α-cristobalite SiO2(101) at a single-silanol coverage of 4.9 groups/nm², etch step (*O)3Si(NH2) + HF(g) + H2O(g) → (*O)2SiF(NH2) + *OH + H2O(g) (HF breaking the Si-O back bond, with H2O as the proton's relay), 1.63 nm² slab model | rev-vdW-DF2//r2SCAN+rVV10 (remark: not checked against measurements; a proton is already shared or passed in the adsorbed state; other bonds change too) | co-adsorption energy of both molecules before reaction (negative if bound): -1.53 eV